Computed values

1. Hf (P6_3/mmc, no. 194), Cl interstitial, in equilibrium with Cl2 at 1 bar, compound phases excluded: PBEsol on rescaled r2SCAN geometries (remark: not checked against measurements; beyond the dilute limit, so only a formal value) log10 of the equilibrium concentration of dissolved Cl in atoms per host atom at 100 °C 4.5, log10 of the equilibrium concentration of dissolved Cl in atoms per host atom at 400 °C 0.3, log10 of the equilibrium concentration of dissolved Cl in atoms per host atom at 800 °C -1.6
2. V2AlC (P6_3/mmc, no. 194), Cl interstitial, in 1 bar HCl + 1 bar H2, provided no compound precipitates: r2SCAN (remark: not checked against measurements) log10 of the equilibrium concentration of dissolved Cl in atoms per host atom at 100 °C -62.9, log10 of the equilibrium concentration of dissolved Cl in atoms per host atom at 400 °C -37.5, log10 of the equilibrium concentration of dissolved Cl in atoms per host atom at 800 °C -25.6
3. HfN (Fm-3m, no. 225), Cl interstitial, host N forced off its site and replaced there by Cl, exposed to 1 bar Cl2 gas, compound formation suppressed: RPBE on rescaled r2SCAN geometries (remark: not checked against measurements; the small cell strains the interstitial, raising its energy) log10 of the equilibrium concentration of dissolved Cl in atoms per host atom at 100 °C -105.2, log10 of the equilibrium concentration of dissolved Cl in atoms per host atom at 400 °C -60.3, log10 of the equilibrium concentration of dissolved Cl in atoms per host atom at 800 °C -39.4
4. WSi2 (I4/mmm, no. 139), Cl interstitial, in equilibrium with Cl2 at 1 bar, compound phases excluded: r2SCAN (remark: not checked against measurements) log10 of the equilibrium concentration of dissolved Cl in atoms per host atom at 100 °C -125.4, log10 of the equilibrium concentration of dissolved Cl in atoms per host atom at 400 °C -71.7, log10 of the equilibrium concentration of dissolved Cl in atoms per host atom at 800 °C -46.7
5. TaSi2 (P6_222, no. 180), Cl interstitial, in equilibrium with Cl2 at 1 bar, compound phases excluded: RPBE on rescaled r2SCAN geometries (remark: not checked against measurements) log10 of the equilibrium concentration of dissolved Cl in atoms per host atom at 100 °C -95.3, log10 of the equilibrium concentration of dissolved Cl in atoms per host atom at 400 °C -54.8, log10 of the equilibrium concentration of dissolved Cl in atoms per host atom at 800 °C -36.0